DFT results

PBEsol, harmonic run on hexagonal Au1 B1 Pt3 (P-62m), element: Pt finished: PBEsol rms displacement of Pt along one axis at 298 K = 0.079 Å